First-principles data

Crystal & Case & Functional & Remark & Result \\
\hline
hydroxylated (101) surface of α-cristobalite SiO2, 4.9 OH nm⁻², all single silanols & reaction O-AlMe(OiPr)* + H → O-Al(OiPr)* + CH4 (ligand's removal by a hydrogen atom; following O-H* + AlMe2(OiPr) → O-AlMe(OiPr)* + CH4; the grafted Al is bonded to one O and one OH of the surface), A = 1.63 nm² per surface cell & ωB97M-V//r2SCAN+rVV10 & not checked against measurements & adsorption energy before reaction, E(adsorbed) − E(separated) 0.12 eV; net reaction energy including product desorption, from separated reactants to separated products -0.66 eV; energy change from separated reactants to products still adsorbed on the surface -0.89 eV; desorption energy of the volatile product 0.23 eV \\
silicon (100) surface in the 2×1 reconstruction with one hydrogen atom at each end of every dimer & etch step (*O)(*Si)(*SiH)SiF + HF(g) → (*Si)(*SiH)SiF2···*OH (HF adding across the Si-O back bond; O inserted in one of its back bonds), simulation cell of 1.18 nm² & HSE06-D3(BJ)//r2SCAN+rVV10 with a ωB97M-V cluster correction & not checked against measurements & E_ads = E(surface + reactant) − E(surface) − E(reactant) -0.35 eV; reaction energy ΔE_r (product relative to isolated reactants) 0.46 eV \\